Task: estimate the r2SCAN on HSE06 geometries result for interstitial O next to interstitial O in 4H-SiC in P63mc (4H polytype, charge +1, spin 1/2, about Cs symmetry, nucleus: Si with 1 O at 1.71 Å and 3 C at 1.84 to 1.86 Å, 2.53 Å from the atom with the most spin) (remark: this charge is never the stable one; the isotropic part lacks core polarization).
Answer: isotropic ²⁹Si hyperfine coupling a -32.5 MHz and axial ²⁹Si hyperfine coupling b (A∥ = a + 2b) -0.83 MHz

Task: estimate the DD-PBE0 on HSE06 geometries result for a S_N center in β-Si3N4 (charge -2, spin 1/2, on the N site with 3 Si at a mean 1.74 Å, about C1 symmetry, nucleus: Si with 4 N at 1.71 to 1.75 Å, 3.04 Å from the atom with the most spin) (remark: this charge is never the stable one; the isotropic part lacks core polarization).
Answer: isotropic ²⁹Si hyperfine coupling a -62.5 MHz and axial ²⁹Si hyperfine coupling b (A∥ = a + 2b) -3.26 MHz

Task: estimate the PBEsol on HSE06 geometries result for a B_Si center in α-quartz SiO2 (charge +1, spin 1, about C2 symmetry, nucleus: Si with 4 O at 1.60 to 1.63 Å, 3.87 Å from the atom with the most spin, mean of 2 alike) (remark: a lower, rearranged state exists; HSE06, which gave the structure, may spread the hole too far; the isotropic part lacks core polarization).
Answer: isotropic ²⁹Si hyperfine coupling a 1.72 MHz and axial ²⁹Si hyperfine coupling b (A∥ = a + 2b) -0.14 MHz

Task: estimate the HSE06 result for a Ni_Si center in diamond cubic Si in #227 (charge +1, spin 1/2, about C3v symmetry, nucleus: Si with 4 Si at 2.36 Å, 7.64 Å from the atom with the most spin, mean of 3 alike) (remark: sensitive to the k-mesh; the isotropic part lacks core polarization).
Answer: isotropic ²⁹Si hyperfine coupling a -3.98 MHz and axial ²⁹Si hyperfine coupling b (A∥ = a + 2b) -1.32 MHz